LDA predicts that ReSeTe (P-1, #2) has a calculated bandgap of 0.66 eV.
r2SCAN+D3(BJ)+SOC gives C₁₀H₂₄Cu₂N₄O₈ (P-1, #2) (at 8 GPa) (remark: not the ground state) a calculated bandgap of 1.16 eV.
r²SCAN gives Al₄Ni₃Ru₂Nb (P4mm, #99) a calculated bandgap of 0.00 eV.
PBE0@PBE predicts that ordered Sn₀.₂Ge₀.₈Te (Cm, #8) (uniaxial strain ε = -2% along [100]) has a calculated bandgap of 1.06 eV.